Relaxed structures from a DFT study of the reaction GaCl3(g) → GaCl2* + Cl* (dissociative adsorption; GaCl2 goes to the As atom and Cl to the Ga atom) at two bonded surface atoms (bare Ga and bare As) on clean GaAs(111)A-2×2

They can include metastable forms and reference structures, such as a clean host or a free molecule. Learned potentials proposed many of the starting structures, and made any amorphous part.

A slab (As48Cl3Ga46H9), relaxed in r2SCAN+rVV10 with the first 33 atoms held:
106
Lattice="13.834 0 0 6.917 11.9806 0 0 0 27.5" pbc="T T F"
H 6.917 0 6
H 3.458 1.997 6
H 10.375 1.997 6
H 13.834 3.994 6
H 3.459 5.99 6
H 10.376 5.99 6
H 6.917 7.987 6
H 10.376 9.984 6
H 17.293 9.984 6
As 0 0 7.53
As 6.917 0 7.53
As 3.458 1.997 7.53
As 10.375 1.997 7.53
As 6.917 3.994 7.53
As 13.834 3.994 7.53
As 3.459 5.99 7.53
As 10.376 5.99 7.53
As 6.917 7.987 7.53
As 13.834 7.987 7.53
As 10.376 9.984 7.53
As 17.293 9.984 7.53
Ga 2.306 0 8.345
Ga 9.223 0 8.345
Ga 5.764 1.997 8.345
Ga 12.681 1.997 8.345
Ga 2.306 3.994 8.345
Ga 9.223 3.994 8.345
Ga 5.764 5.99 8.345
Ga 12.681 5.99 8.345
Ga 9.223 7.987 8.345
Ga 16.14 7.987 8.345
Ga 5.764 9.984 8.345
Ga 12.681 9.984 8.345
As 9.218 0.005 10.766
As 5.739 1.951 10.795
As 12.648 2.046 10.798
As 2.305 3.994 10.763
As 9.279 3.994 10.802
As 12.648 5.941 10.798
As 5.74 6.036 10.795
As 9.218 7.983 10.766
As 16.2 8.002 10.786
As 19.569 9.943 10.796
As 12.652 10.025 10.795
As 9.283 11.967 10.786
Ga 1.147 1.965 11.529
Ga 14.981 6.023 11.529
Ga 11.539 0.003 11.571
Ga 8.061 2.016 11.576
Ga 4.631 3.993 11.563
Ga 8.061 5.971 11.577
Ga 11.54 7.983 11.571
Ga 8.057 9.995 11.566
Ga 14.975 9.974 11.566
Ga 11.526 3.993 11.75
Ga 4.615 7.988 11.719
Ga 11.532 11.979 11.719
As 11.494 0.006 14.024
As 1.187 1.957 13.975
As 8.087 1.991 14.03
As 4.593 3.994 14.015
As 8.087 5.997 14.03
As 15.021 6.03 13.975
As 11.494 7.981 14.024
As 8.071 9.969 14.018
As 14.989 10 14.017
As 4.62 7.994 14.135
As 11.537 11.974 14.135
As 11.535 3.994 14.189
Ga 13.934 3.993 14.703
Ga 6.911 3.994 14.804
Ga 13.809 8.002 14.797
Ga 20.726 11.967 14.798
Ga 6.945 0.008 14.934
Ga 3.456 2.006 14.914
Ga 3.456 5.98 14.915
Ga 6.945 7.98 14.934
Ga 10.356 9.966 14.927
Ga 17.273 10.001 14.927
Ga 10.36 1.97 14.988
Ga 10.361 6.017 14.989
As 13.813 3.997 17.184
As 6.877 3.997 17.302
As 13.811 8.03 17.271
As 20.727 11.944 17.271
As 7.157 0.023 17.425
As 3.255 2.24 17.39
As 17.089 5.748 17.392
As 7.158 7.97 17.425
As 10.199 9.721 17.412
Ga 19.471 9.813 17.449
Ga 12.554 10.158 17.449
As 17.117 10.246 17.411
As 10.133 1.723 17.455
Ga 5.624 1.864 17.456
Ga 9.368 3.994 17.499
Ga 5.624 6.127 17.456
As 10.135 6.265 17.455
Ga 16.284 8.003 17.454
Ga 9.367 11.964 17.454
Ga 12.505 2.014 17.736
Ga 12.506 5.978 17.736
Ga 14.522 3.994 19.476
Cl 13.169 2.231 20.119
Cl 13.174 5.759 20.119
Cl 2.438 3.991 20.696

A slab (As48Cl3Ga46H9), relaxed in r2SCAN+rVV10 with the first 33 atoms held:
106
Lattice="13.834 0 0 6.917 11.9806 0 0 0 27.5" pbc="T T F"
H 6.917 0 6
H 3.458 1.997 6
H 10.375 1.997 6
H 13.834 3.994 6
H 3.459 5.99 6
H 10.376 5.99 6
H 6.917 7.987 6
H 10.376 9.984 6
H 17.293 9.984 6
As 0 0 7.53
As 6.917 0 7.53
As 3.458 1.997 7.53
As 10.375 1.997 7.53
As 6.917 3.994 7.53
As 13.834 3.994 7.53
As 3.459 5.99 7.53
As 10.376 5.99 7.53
As 6.917 7.987 7.53
As 13.834 7.987 7.53
As 10.376 9.984 7.53
As 17.293 9.984 7.53
Ga 2.306 0 8.345
Ga 9.223 0 8.345
Ga 5.764 1.997 8.345
Ga 12.681 1.997 8.345
Ga 2.306 3.994 8.345
Ga 9.223 3.994 8.345
Ga 5.764 5.99 8.345
Ga 12.681 5.99 8.345
Ga 9.223 7.987 8.345
Ga 16.14 7.987 8.345
Ga 5.764 9.984 8.345
Ga 12.681 9.984 8.345
As 2.361 0.001 10.793
As 5.737 1.949 10.797
As 12.654 2.043 10.793
As 9.278 3.994 10.797
As 16.136 3.994 10.767
As 12.654 5.943 10.793
As 5.738 6.036 10.797
As 9.225 7.99 10.767
As 16.195 7.987 10.793
As 5.738 9.936 10.793
As 12.656 10.031 10.793
As 16.142 11.978 10.766
Ga 1.142 1.978 11.565
Ga 8.063 2.01 11.561
Ga 4.627 3.992 11.562
Ga 8.063 5.977 11.562
Ga 14.976 6.009 11.565
Ga 11.551 7.987 11.565
Ga 8.061 10.003 11.565
Ga 14.978 9.964 11.565
Ga 18.468 11.979 11.565
Ga 11.531 3.993 11.723
Ga 4.611 7.988 11.723
Ga 11.528 11.978 11.723
As 11.513 0 14.014
As 1.162 2.01 14.014
As 8.094 1.956 14.026
As 4.565 3.993 14.027
As 8.095 6.031 14.027
As 14.996 5.977 14.014
As 11.513 7.987 14.014
As 8.078 9.97 14.014
As 14.995 9.997 14.014
As 11.533 3.993 14.139
As 18.444 7.99 14.139
As 11.527 11.976 14.139
Ga 6.918 3.993 14.615
Ga 0.001 -0.001 14.79
Ga 13.835 7.987 14.79
Ga 3.438 1.996 14.944
Ga 10.386 1.977 14.944
Ga 13.863 3.993 14.927
Ga 10.387 6.008 14.944
Ga 17.272 5.988 14.944
Ga 6.929 8.004 14.944
Ga 10.363 9.959 14.927
Ga 17.28 10.006 14.927
Ga 13.847 11.962 14.944
As 6.917 3.997 17.222
As 13.834 0.002 17.288
As 13.834 7.989 17.288
As 10.242 1.726 17.41
Ga 12.599 2.147 17.447
As 3.291 2.247 17.41
As 14.128 3.995 17.413
As 17.123 5.739 17.41
Ga 12.601 5.84 17.448
As 10.245 6.262 17.41
As 7.22 8.01 17.41
Ga 16.31 7.99 17.447
As 10.228 9.73 17.413
Ga 19.512 9.838 17.447
Ga 12.593 10.131 17.447
As 17.147 10.236 17.412
Ga 9.394 11.976 17.448
As 14.138 11.961 17.41
Ga 5.64 1.778 17.596
Ga 9.476 3.993 17.596
Ga 5.638 6.211 17.591
Ga 6.916 3.996 19.651
Cl 5.87 2.175 20.303
Cl 9.016 3.993 20.303
Cl 5.869 5.809 20.313

A slab (As48Cl3Ga46H9), relaxed in r2SCAN+rVV10 with the first 33 atoms held:
106
Lattice="13.834 0 0 6.917 11.9806 0 0 0 27.5" pbc="T T F"
H 6.917 0 6
H 3.458 1.997 6
H 10.375 1.997 6
H 13.834 3.994 6
H 3.459 5.99 6
H 10.376 5.99 6
H 6.917 7.987 6
H 10.376 9.984 6
H 17.293 9.984 6
As 0 0 7.53
As 6.917 0 7.53
As 3.458 1.997 7.53
As 10.375 1.997 7.53
As 6.917 3.994 7.53
As 13.834 3.994 7.53
As 3.459 5.99 7.53
As 10.376 5.99 7.53
As 6.917 7.987 7.53
As 13.834 7.987 7.53
As 10.376 9.984 7.53
As 17.293 9.984 7.53
Ga 2.306 0 8.345
Ga 9.223 0 8.345
Ga 5.764 1.997 8.345
Ga 12.681 1.997 8.345
Ga 2.306 3.994 8.345
Ga 9.223 3.994 8.345
Ga 5.764 5.99 8.345
Ga 12.681 5.99 8.345
Ga 9.223 7.987 8.345
Ga 16.14 7.987 8.345
Ga 5.764 9.984 8.345
Ga 12.681 9.984 8.345
As 2.358 0.01 10.793
As 5.726 1.954 10.788
As 12.657 2.05 10.806
As 9.283 3.999 10.801
As 16.131 4 10.762
As 12.647 5.934 10.814
As 5.745 6.033 10.791
As 9.229 8.004 10.761
As 16.195 7.986 10.79
As 5.743 9.931 10.792
As 12.652 10.031 10.792
As 16.145 11.975 10.758
Ga 8.058 2.008 11.521
Ga 18.474 11.977 11.546
Ga 1.148 1.988 11.579
Ga 4.615 3.999 11.559
Ga 8.074 5.994 11.554
Ga 14.976 6.011 11.572
Ga 11.549 7.988 11.571
Ga 8.065 10.013 11.572
Ga 14.976 9.964 11.553
Ga 4.608 0.002 11.72
Ga 4.615 7.978 11.713
Ga 11.521 3.98 11.776
As 1.189 2.031 14.036
As 8.02 1.962 13.964
As 4.578 4.001 14.005
As 8.097 6.048 13.998
As 15.013 5.995 14.024
As 11.515 7.988 14.022
As 8.079 9.981 14.024
As 14.992 10.009 13.994
As 18.456 11.929 14.004
As 4.593 0.001 14.134
As 4.62 7.962 14.124
As 11.511 3.972 14.247
Ga 6.926 4.028 14.66
Ga 0.028 0.024 14.805
Ga 10.293 1.874 14.794
Ga 13.841 8.003 14.786
Ga 13.89 4.016 14.941
Ga 6.933 8.008 14.946
Ga 10.366 9.968 14.939
Ga 17.279 9.959 14.891
Ga 13.823 11.968 14.925
Ga 3.479 2.024 14.979
Ga 3.465 5.973 14.981
Ga 10.355 6.035 14.977
As 6.875 4.062 17.076
As 0.052 0.007 17.314
As 10.478 2.249 17.323
As 13.865 8.057 17.28
As 17.156 10.276 17.35
As 7.265 0.061 17.361
As 3.367 2.304 17.45
As 14.282 4.16 17.421
As 10.279 6.424 17.435
Ga 16.341 8.029 17.433
As 7.249 8.054 17.399
As 10.286 9.795 17.431
Ga 19.504 9.837 17.444
Ga 12.651 10.217 17.437
Ga 2.554 0.065 17.471
Ga 12.908 2.231 17.487
As 3.361 5.804 17.458
Ga 12.629 5.918 17.469
Ga 5.751 1.914 17.717
Ga 5.737 6.19 17.726
Ga 9.232 4.3 17.824
Cl 10.126 1.099 19.205
Ga 7.715 4.039 19.835
Cl 6.243 2.271 20.186
Cl 6.168 5.77 20.18

A slab (As48Cl3Ga46H9), relaxed in r2SCAN+rVV10 with the first 33 atoms held:
106
Lattice="13.834 0 0 6.917 11.9806 0 0 0 27.5" pbc="T T F"
H 6.917 0 6
H 3.458 1.997 6
H 10.375 1.997 6
H 13.834 3.994 6
H 3.459 5.99 6
H 10.376 5.99 6
H 6.917 7.987 6
H 10.376 9.984 6
H 17.293 9.984 6
As 0 0 7.53
As 6.917 0 7.53
As 3.458 1.997 7.53
As 10.375 1.997 7.53
As 6.917 3.994 7.53
As 13.834 3.994 7.53
As 3.459 5.99 7.53
As 10.376 5.99 7.53
As 6.917 7.987 7.53
As 13.834 7.987 7.53
As 10.376 9.984 7.53
As 17.293 9.984 7.53
Ga 2.306 0 8.345
Ga 9.223 0 8.345
Ga 5.764 1.997 8.345
Ga 12.681 1.997 8.345
Ga 2.306 3.994 8.345
Ga 9.223 3.994 8.345
Ga 5.764 5.99 8.345
Ga 12.681 5.99 8.345
Ga 9.223 7.987 8.345
Ga 16.14 7.987 8.345
Ga 5.764 9.984 8.345
Ga 12.681 9.984 8.345
As 2.361 0.004 10.791
As 9.219 0 10.769
As 5.724 1.956 10.789
As 12.657 2.047 10.797
As 9.281 3.997 10.801
As 16.14 4.004 10.769
As 12.648 5.937 10.809
As 5.738 6.037 10.787
As 9.23 7.99 10.767
As 16.192 7.993 10.792
As 5.746 9.929 10.787
As 12.657 10.038 10.786
Ga 8.047 2.019 11.54
Ga 18.473 11.972 11.531
Ga 1.15 1.985 11.56
Ga 4.631 4.002 11.574
Ga 8.056 5.979 11.561
Ga 14.975 6.018 11.568
Ga 11.56 7.998 11.562
Ga 8.069 10.003 11.565
Ga 14.971 9.965 11.574
Ga 4.611 0.001 11.72
Ga 4.613 7.983 11.712
Ga 11.525 3.978 11.763
As 8.012 1.984 13.993
As 15.005 2.033 14.008
As 4.614 4.004 14.03
As 8.088 6.02 14.005
As 14.994 6.002 14.018
As 11.527 7.991 14.002
As 8.089 9.98 14.019
As 14.978 9.985 14.028
As 18.46 11.916 13.982
As 4.618 7.968 14.126
As 11.517 11.977 14.136
As 11.517 3.969 14.219
Ga 0.029 0.02 14.792
Ga 10.304 1.862 14.752
Ga 6.939 4.033 14.831
Ga 3.46 2.029 14.92
Ga 13.885 4.02 14.936
Ga 3.445 5.97 14.942
Ga 10.365 6.033 14.923
Ga 6.946 8 14.917
Ga 13.818 7.981 14.864
Ga 10.376 9.956 14.938
Ga 17.274 9.967 14.897
Ga 13.836 11.972 14.925
As 10.534 2.36 17.196
As 0.052 0.013 17.296
As 6.895 4.07 17.319
As 10.258 6.46 17.291
Ga 2.547 0.07 17.439
As 7.249 0.082 17.397
As 3.33 2.328 17.402
Ga 12.947 2.254 17.431
As 14.294 4.182 17.369
As 17.171 5.834 17.432
As 13.825 8.01 17.367
As 7.236 8.067 17.404
As 10.284 9.807 17.431
Ga 19.486 9.863 17.436
As 17.142 10.307 17.358
Ga 5.687 1.897 17.473
Ga 5.69 6.235 17.458
Ga 16.29 8.066 17.451
Ga 12.662 10.186 17.471
Ga 12.535 5.824 17.755
Ga 9.261 4.374 17.92
Cl 10.289 1.249 19.184
Ga 10.047 4.098 20.219
Cl 12.17 5.162 20.163
Cl 9.851 3.596 22.291
